Computed values

LC-ωPBE-D3(BJ)/SMD//B3LYP-D4 run on cleavage of the Si–O bond by HF in water for the Si(GeH3)3-OH cluster model of SiGe, 1 M etchant, 3 more waters treated explicitly, associative channel (remark: this method missed its lab check) finished: Gibbs energy barrier at 25 °C (largest rise from the reactants or any minimum reached first) = 65.9 kJ/mol, log10 of the Eyring rate per bond in s⁻¹ (25 °C, 1 mol/L of etchant) = 1.2
HSE06 run on cubic BN (space group F-43m, No. 216), Mg-Mg pair (Mg_B–Mg_B), charge 0, spin 1, about C2v symmetry, nucleus: N with 2 B at 1.46 to 1.47 Å and 2 Mg at 1.86 Å, with the most spin (remark: probably depends on the cell's size; the sign means little, as η is near 1) finished: quadrupole coupling eQVzz/h of ¹⁴N = -3.25 MHz, field-gradient asymmetry η = 0.90
HSE06 run on 4H-SiC (space group P63mc), Al on Si's site next to Si on C's site, in its lowest form at each charge (remark: not checked against measurements) finished: change in formation energy at a hydrostatic volume change of -1.5% (charge 0) = 373 meV, change in formation energy at a hydrostatic volume change of +1.5% (charge 0) = -366 meV, change in formation energy at -2% biaxial strain in the (001) plane (charge 0) = 1175 meV, change in formation energy at +2% biaxial strain in the (001) plane (charge 0) = -1112 meV, change in formation energy at -1% strain under uniaxial stress along [100] (charge 0) = 226 meV, change in formation energy at +1% strain under uniaxial stress along [100] (charge 0) = -226 meV
r2SCAN+rVV10 run on C2H4 on GaN(0001), top Ga atoms three-quarters OH-terminated and one-quarter H2O-terminated, molecular adsorption, coverage 0.95 nm⁻² (remark: the slab has an unscreened polarization field; the surface is metastable, as it has a lower form) finished: net Bader charge on the adsorbate = 0.02 e, vacuum level shift on adsorption = -0.05 eV
r2SCAN on r2SCAN+rVV10 geometries run on amorphous HfO2 with 6.7 F per nm², intact adsorbed PH3, coverage 0.84 per nm² (remark: one small patch, and a learned potential made the glass; the surface is metastable, as it has a lower form; a bond of the surface opens) finished: shift of the vacuum level by the adsorbate (relative to the adsorbate-free surface) = -0.57 eV
PBEsol run on uncovered (110) face of tungsten, band of the antisymmetric W-C stretch of C bonded to O and three W (mixed with the symmetric W-O stretch of O bonded to C and two W; the higher in wavenumber of 2 such; one mode per cell) at the reacting site after the step Mo(CO)6 → Mo(CO)5* + CO*, cell area 1.1 nm² (remark: not checked against measurements; the product may have lower forms) finished: infrared intensity (per cell, field normal to the surface) = 0.0 km/mol
PBEsol ΔSCF on r2SCAN geometries run on cubic CdTe, P-Ag pair (P_Te–Ag_Cd), charge +2, atom: Te with 1 P at 2.58 Å and 3 Cd at 2.86 to 2.96 Å, 2.6 Å from the defect (remark: such values missed their lab check, which had only other elements) finished: core-level Te 3d binding-energy shift (relative to the perfect crystal) = 0.91 eV
HSE06 run on zinc-blende GaP (space group F-43m), Ti on Ga's site, charge -1, spin 1, about Td symmetry, nucleus: P with 4 Ga at 2.35 to 2.36 Å, 5.97 Å from the atom with the most spin, mean of 12 alike finished: net spin on the atom (in its Voronoi cell) = 0.003 electrons, net p spin on the atom (in its PAW sphere) = 0.001 electrons
ωB97M-V/SMD//B3LYP-D4 run on Si(OH)F2-CH2SiH3 Si-C bond oxidation by aqueous H2O2, cluster model of SiC or SiCO, reactants plus 3 explicit H2O, etchant conc. 1 M, multistep oxidative route (remark: this method missed its lab check; probably too high, as this functional overestimates saddles with a long O-O bond) finished: Gibbs energy of the second transition state relative to the separated reactants (C-O forms, Si-C breaks, O-O breaks and H transfer, 25 °C) = 135.3 kJ/mol
CCSD(T)//ωB97X-D3(BJ) run on gas-phase dissociative ionization e⁻ + MoCp(OMe) → MoCp⁺ + OCH3 + 2 e⁻ (remark: not checked against measurements) finished: thermochemical threshold energy at 0 K = 10.86 eV
r2SCAN run on rock salt AlN with In on 8.33% of the cation sites and Lu on 8.33% of the cation sites, stress-free, one quasi-random Al40In4Lu4N48 cell (remark: not checked against measurements) finished: lattice constant a = 4.181 Å
TASK on r2SCAN geometries run on heavily zinc-doped 3C-SiC (F-43m, doping concentration 3.0×10²¹ cm⁻³, 6.25% Si-site substitution), neutral dopants on a regular lattice, r2SCAN cell of the dopant-free crystal, SOC off (remark: not checked against measurements; its carriers are neither clearly free nor bound; the valence band edge is ill-defined) finished: calculated mean energy of the majority-spin impurity band in the gap (above the valence band edge) = 0.16 eV, calculated bottom of the majority-spin impurity band in the gap (above the valence band edge) = -0.12 eV, calculated top of the majority-spin impurity band in the gap (above the valence band edge) = 0.39 eV, filling of the majority-spin impurity band in the gap = 51 %, share on Zn of the majority-spin impurity band in the gap = 14 %, share on Zn's neighbors of the majority-spin impurity band in the gap = 38 %
G0W0@ωB97X-D3(BJ)//ωB97X-D3(BJ) run on gaseous NiCl2(py), name: dichloro(pyridine)nickel (remark: not checked against measurements) finished: binding energy of occupied level 13 (counted from the highest, with levels of like energy grouped) = 11.7 eV, binding energy of occupied level 14 (counted from the highest, with levels of like energy grouped) = 11.9 eV, binding energy of occupied level 15 (counted from the highest, with levels of like energy grouped) = 12.5 eV, binding energy of occupied level 16 (counted from the highest, with levels of like energy grouped) = 12.5 eV, binding energy of occupied level 17 (counted from the highest, with levels of like energy grouped) = 12.8 eV, binding energy of occupied level 18 (counted from the highest, with levels of like energy grouped) = 13.2 eV
ωB97X-D3(BJ) run on gas-phase TS connecting WOF4 + HN(CH3)2 with WO(N(CH3)2)F3 + HF by protolysis, on the singlet surface finished: W-F distance (breaking bond) = 2.55 Å, W-F Mayer bond order (breaking bond) = 0.17, H-N distance (breaking bond) = 1.89 Å, H-N Mayer bond order (breaking bond) = 0.07, W-N distance (forming bond) = 1.98 Å, W-N Mayer bond order (forming bond) = 1.00
rev-vdW-DF2 run on Rh(MeCp)(chd) adsorbed on Rh(211) precovered with 7.9 NH per nm², 1.78 nm² cell, chd: 1,3-cyclohexadiene (remark: a rough estimate, and no saddle) finished: energy to press the molecule through the layer, relative to the gas = 0.16 eV
r2SCAN+rVV10//rev-vdW-DF2 run on Al(pentane-2,4-dionato)(CH3)2 adsorbate on RuAl(110) with mixed Al/Ru termination, acac: acetylacetonate (remark: the same calculation in rev-vdW-DF2 missed its lab check; the slab's lower magnetic state isn't used) finished: adsorption energy (negative if bound) = -2.68 eV, formation energy (against Al(s), CH4(g), H2O(g) and H2(g)) = 2.69 eV
HSE06+D3(BJ)//r2SCAN+rVV10 run on 6-atom manganese cluster supported on bare β-Si3N4(0001), not reacted with the substrate (remark: the same calculation in r2SCAN+rVV10 missed its lab check; an atom lies within the surface; the program warned about an electronic state; the surface is metastable, as it has a lower form; the flat form isn't level) finished: energy of the heaped or upright form less the flat-lying form = 0.62 eV
HSE06-D3(BJ)//r2SCAN+rVV10 run on MgCl2(10-14) facet, reaction Mg(dmae)* + Cl* + Hdmae(g) → Mg(dmae)2* + HCl(g) (dmae = 2-dimethylaminoethoxide) at a top Mg atom (originally bonded to 5 Cl), 1.56 nm² surface cell (remark: not checked against measurements) finished: reaction energy of the ligand's uptake = -0.32 eV
PBEsol run on Pr-doped, O-deficient tetragonal Hf0.5Zr0.5O2 (P42/nmc) with Pr on 12.5% of cation sites and compensating vacancies on 3.12% of O sites, zero stress, one Hf14Zr14Pr4O62 special quasirandom structure (SQS) (remark: not checked against measurements; the tetragonal cell is distorted, and is tetragonal only on average) finished: mean optical permittivity = 5.28
ωB97M-V//r2SCAN+rVV10 run on SiH3(NMe2) adsorbed on Si(111), with one OH on each top Si atom, molecular adsorption, coverage 0.87 nm⁻² (remark: not checked against measurements; an idealized termination) finished: adsorption energy (negative if bound) = -0.55 eV
HSE06 run on substitutional Au on the Si sublattice with added H, near the interface of HfO2/SiO2 on Si0.75Ge0.25(001) with the in-plane lattice constant of Si, 3.0 Å into the Si0.75Ge0.25 from interface 1, its upper (001) face against SiO2 (remark: one site in one model; this method missed its lab check) finished: isotropic Si-29 hyperfine coupling of the atom with the most spin (charge state +1) = -158.5 MHz
RPBE run on Al2 cluster adsorbed on clean RuO2(110), putative global minimum, unreacted with the surface (remark: the same calculation in r2SCAN+rVV10 missed its lab check; rests on an intact structure that is metastable against reacting with the surface; the slab's magnetism may be an artefact) finished: binding energy per atom against isolated adatoms (positive if bound) = 0.37 eV, energy to detach one atom as an isolated adatom = 0.74 eV, energy per atom relative to the bulk metal = -1.13 eV, binding energy per atom against free atoms (positive if bound) = 4.28 eV
r2SCAN run on amorphous indium gallium zinc oxide with an atomic ratio of In:Ga:Zn = 5:1:6, O atom (bonded to 1 In, 1 Ga and 1 Zn; to 2 In, 1 Ga and 1 Zn without the defect; 2.87 Å from the defect) at an O vacancy holding one H (charge +1; as H on metal; the missing O was bonded to 2 In and 2 Zn; nearest metals In at 1.8 Å, In at 2.1 Å, Zn at 2.4 Å, Zn at 2.7 Å and Zn at 2.9 Å) (remark: such values missed their lab check; a learned potential made the glass; includes a lasting rearrangement of the glass) finished: quadrupole coupling C_Q of ¹⁷O = 4.71 MHz, field-gradient asymmetry η = 0.52
r2SCAN+rVV10 run on 4-atom Al nanocluster on the (101) face of α-cristobalite SiO2 carrying 2.4 Me3SiO groups/nm² and 2.4 OH groups/nm², most stable structure that is 3D or stands on the surface (remark: may include a change of the surface itself; an atom lies within the surface) finished: shortest Al-Al distance within the cluster = 2.47 Å, shortest distance to a surface O atom = 1.95 Å, net Hirshfeld spin moment on the cluster = 0.0 μB, adhesion energy against the free cluster frozen in this shape (positive if bound) = 0.98 eV